Calculated properties

Within PBEsol, In [I4/mmm, #139] (+1% [100] uniaxial strain) (remark: doubtful) is found to have a strain energy of -0.328 meV/atom. Cu3Au-type Ag3Au was studied in PBEsol, where its electron-phonon coupling strength λ equals 0.137 and its electronic mean free path at T = 300 K equals 43.38 nm. AlB2N2P [I-4m2] was studied in PBEsol, where its calculated band gap equals 0.84 eV. Within EAM (force field), the Ta-W-Al compound Ta3W3Al2 [R32, #155] is found to have a polycrystalline shear modulus in the Voigt-Reuss-Hill approximation of 83.07 GPa, a Hill-averaged Young's modulus of 220.7 GPa, a C11 of 322.7 GPa, a C12 of 151.0 GPa, a C13 of 172.5 GPa and a C33 of 288.8 GPa.